MgPd5Te in P4/mmm, wavelength: 633, thickness: 10 / PBEsol, from the optical spectrum / plasma energy of the free electrons 3.24 eV
Zr3AlN in Cmcm / r²SCAN, from the optical spectrum / plasma energy of the free electrons 3.73 eV
Ca-Ni-Cu compound CaNi2Cu3 in Cmmm / r²SCAN, from the optical spectrum / plasma energy of the free electrons 4.09 eV
Nb / r²SCAN, from the optical spectrum / plasma energy of the free electrons 9.25 eV; vs measured: plasma energy = 7.21 eV (from infrared Drude fit, optical)
D023 Al3Hf / r²SCAN, from the optical spectrum / plasma energy of the free electrons 4.65 eV
Ti-V-Co compound Ti5VCo4 in P4/mmm / r²SCAN, from the optical spectrum / plasma energy of the free electrons 3.39 eV
niobium vanadium oxide NbV2O7 in Pa-3 / r²SCAN, from the optical spectrum / plasma energy of the free electrons 1.77 eV
GeNd4Te3 in I4/mmm / r²SCAN, from the optical spectrum / plasma energy of the free electrons 3.84 eV
calcium vanadium oxide Ca2VO4 in I4/mmm / r²SCAN, from the optical spectrum / plasma energy of the free electrons 2.43 eV
Hf2Ti2C3 in C2/m / r²SCAN+rVV10, from the optical spectrum / plasma energy of the free electrons 3.60 eV
iridium tungsten oxide IrWO6 in P2_1/c / r²SCAN, from the optical spectrum / plasma energy of the free electrons 2.35 eV
NSi3Zr5 in P6_3/mcm / r²SCAN, from the optical spectrum / plasma energy of the free electrons 2.67 eV